Calculated properties

SiO₂ in non-crystalline form, one triplet O2 molecule, at one cell's bottleneck, in a ring of 8 Si and 8 O atoms, centred 2.06 Å from the nearest atom of the undisturbed glass, closest contact O to O 2.56 Å, at the transition state; r²SCAN+rVV10 (remark: a learned potential made the glass; the search can miss sites where the gas takes an electron or reacts); atoms-in-molecules (AIM) net molecular charge -0.02 e; fraction of the gas-phase spin moment remaining localized on the molecule 0.98; separation of the bonded atoms in the molecule 1.223 Å; maximum host-atom displacement 0.49 Å; distortion energy of the glass matrix 0.40 eV
porous organosilica glass (SiCOH) with Me/Si = 2/3 (simulation cell: Si₂₇C₁₈O₄₅H₅₄), one Cl2 molecule, at the saddle point of the hop through one cell's limiting aperture, centered 3.03 Å from the closest atom of the undeformed glass, nearest contact Cl–H 2.64 Å; r²SCAN+rVV10 (remark: the glass is a bond-switching model; for the intact gas, which may also react with the glass; a lower path may be missing); atoms-in-molecules (AIM) net molecular charge -0.02 e; separation of the bonded atoms in the molecule 1.989 Å; maximum host-atom displacement 0.14 Å; distortion energy of the glass matrix 0.01 eV